Computed values

| compound | symmetry | case | theory | volume per atom [A^3/atom] |
|---|---|---|---|---|
| Ge3Ru4Si | #146 | -0.75% isotropic strain within the (0001) plane | DFT-r2SCAN | 13.9 |